First-principles data

Ti2CoPt (space group P2/m) was studied in r2SCAN, where its C46 equals -16.7 GPa. Zr2Au2In (space group P4/mbm) was studied in r2SCAN, where its In NQCC (absolute value) equals 98.8 MHz and its frequency of the uppermost In NQR line equals 16.5 MHz. Within r2SCAN, Cu4Ga3Zn2 (space group C2/m) is found to have an unscreened Drude plasma frequency ħω_p of 7.18 eV, a minimum Drude plasma frequency over polarization directions of 6.13 eV, a lowest plasmon frequency of 14.13 eV, a localized surface plasmon resonance quality factor −ε1/ε2 at 633 nm of 0.64, a fraction of incident sunlight absorbed by an opaque specimen of 25 % and a fraction of daylight transmitted by a 10-nm-thick film of 22 %. La3NiBi (space group Pnma) was studied in r2SCAN+rVV10, where its formation energy from the elements equals -0.68 eV per atom.